Zr$_{3}$TiSe$_{4}$Te$_{4}$ (space group P3m1, no. 156) by DFT (LDA) => DOS within ~0.4 eV of E$_{F}$ 0.322 states/eV per atom
D8m W$_{5}$Si$_{3}$ by DFT (PBEsol) => DOS within ~0.4 eV of E$_{F}$ 0.557 states/eV per atom
Cd$_{8}$S$_{2}$Se$_{5}$Te (space group Pm, no. 6) by rev-vdW-DF2 => DOS within ~0.4 eV of E$_{F}$ 0.161 states/eV per atom
Co2SiO4 (space group Fd-3m), +1.6% biaxial strain in the (110) plane by DFT (r2SCAN) => DOS within ~0.4 eV of E$_{F}$ 0.553 states/eV per atom, spin polarization near the Fermi level -99.94 %, maximum local spin moment 2.691 μ_B; vs measured: unstrained Co2SiO4 (Pnma): ordered moment = 3.87 μB (single crystal, for Co, 2.5 K, Co1 (4a) site, neutron diffraction)
CrAl5 (space group P6322), +0.75% biaxial strain in the (0001) plane by DFT (PBE) => DOS within ~0.4 eV of E$_{F}$ 0.324 states/eV per atom, strain energy 1.193 meV/atom, average in-plane normal stress (+ tensile, − compressive) 1.774 GPa
Sn$_{3}$Zn$_{3}$Pt$_{10}$ (space group Amm2, no. 38), (100)-plane biaxial strain: +2.4% by DFT (PBEsol) => DOS within ~0.4 eV of E$_{F}$ 0.315 states/eV per atom, strain energy 10.50 meV/atom, average in-plane normal stress (+ tensile, − compressive) 4.143 GPa
In$_{2}$Ni$_{9}$Nb (space group P4/mmm, no. 123), keeping the NbNi$_{9}$Al$_{2}$ lattice by DFT (PBEsol) (remark: doubtful) => DOS within ~0.4 eV of E$_{F}$ 0.496 states/eV per atom
NbTaHf$_{6}$C$_{8}$ (space group C2/m, no. 12), (001)-plane biaxial strain: -1.5% by DFT (r2SCAN) => DOS within ~0.4 eV of E$_{F}$ 0.201 states/eV per atom, average in-plane normal stress (+ tensile, − compressive) -9.623 GPa
WReMoNbS$_{8}$ (space group Pmm2, no. 25), (010)-plane biaxial strain: +2% by DFT (LDA) => DOS within ~0.4 eV of E$_{F}$ 0.336 states/eV per atom, strain energy 9.899 meV/atom, average in-plane normal stress (+ tensile, − compressive) 4.691 GPa
SnSi$_{5}$Ge$_{5}$C (space group Pm, no. 6), [100] axis strained uniaxially by -2% by DFT (r2SCAN) => DOS within ~0.4 eV of E$_{F}$ 0.092 states/eV per atom, strain energy 3.381 meV/atom, uniaxial tensile stress (negative in compression) -2.724 GPa
CoAgCuAl (space group I-4m2), +2% biaxial strain in the (001) plane by r2SCAN+rVV10 => DOS within ~0.4 eV of E$_{F}$ 0.385 states/eV per atom, maximum local spin moment 1.811 μ_B
Ta$_{2}$MoWS$_{8}$ (space group P3m1, no. 156) by PBE+D3(BJ) => DOS within ~0.4 eV of E$_{F}$ 0.316 states/eV per atom
MnFe2Pd4Ni5 (space group Pmm2), +2% biaxial strain in the (001) plane, other dimensions held by DFT (LDA) => DOS within ~0.4 eV of E$_{F}$ 1.009 states/eV per atom, spin polarization near the Fermi level -39.75 %, maximum local spin moment 3.420 μ_B
Co$_{8}$NbTa$_{2}$Ti (space group R3m, no. 160), [0001] axis strained uniaxially by +1.6% by DFT (PBEsol) => DOS within ~0.4 eV of E$_{F}$ 1.427 states/eV per atom, spin polarization near the Fermi level -8.04 %, maximum local spin moment 0.277 μ_B, strain energy 3.480 meV/atom, uniaxial tensile stress (negative in compression) 5.826 GPa
Rh$_{5}$Ti$_{3}$ (space group Pbam, no. 55), shear strain of +3.38% between the [100] and [001] directions by DFT (PBE) => DOS within ~0.4 eV of E$_{F}$ 0.543 states/eV per atom, strain energy 5.063 meV/atom, shear stress τ 3.257 GPa
Cu3In5Sn3Sb (space group Amm2), +0.8% uniaxial strain along [010] by DFT (PBEsol) => DOS within ~0.4 eV of E$_{F}$ 0.411 states/eV per atom, strain energy 0.108 meV/atom, uniaxial tensile stress (negative in compression) 0.245 GPa
Zn$_{3}$Cd$_{3}$S$_{5}$Se (space group Pmm2, no. 25) by DFT (r2SCAN) (remark: doubtful) => DOS within ~0.4 eV of E$_{F}$ 0.050 states/eV per atom
Ni$_{7}$Pd$_{2}$Fe$_{2}$Mn (space group P4mm, no. 99), (001)-plane biaxial strain: +1% by DFT (PBEsol) => DOS within ~0.4 eV of E$_{F}$ 0.814 states/eV per atom, spin polarization near the Fermi level -42.02 %, maximum local spin moment 3.473 μ_B, strain energy 1.705 meV/atom, average in-plane normal stress (+ tensile, − compressive) 2.313 GPa
ReMoW$_{2}$Te$_{8}$ (space group Pm, no. 6), +1.6% equibiaxial strain in (001), other strain components zero by DFT (PBE) => DOS within ~0.4 eV of E$_{F}$ 0.402 states/eV per atom
NbSeTe (space group P$\bar{6}$m2, no. 187), ordered, space group P$\bar{6}$m2, 30% unlike pairs by PBE+D3(BJ) (remark: doubtful) => DOS within ~0.4 eV of E$_{F}$ 0.818 states/eV per atom
WCdMg$_{2}$Te$_{6}$ (space group Pmmn, no. 59) by DFT (PBEsol) => DOS within ~0.4 eV of E$_{F}$ 0.512 states/eV per atom, total energy with respect to the Imm2 structure -32.43 meV/atom
W$_{3}$TaS$_{8}$ (space group P$\bar{6}$m2, no. 187) by optB88-vdW => DOS within ~0.4 eV of E$_{F}$ 0.177 states/eV per atom
Pd$_{4}$SiGe$_{3}$ (space group P2$_{1}$/m, no. 11) by DFT (r2SCAN) => DOS within ~0.4 eV of E$_{F}$ 0.267 states/eV per atom
Co2Ir2NiCu3 (space group P1), +0.8% biaxial strain in the (001) plane by DFT (PBE) => DOS within ~0.4 eV of E$_{F}$ 1.120 states/eV per atom, spin polarization near the Fermi level -37.49 %, maximum local spin moment 1.840 μ_B, strain energy 1.958 meV/atom, average in-plane normal stress (+ tensile, − compressive) 3.118 GPa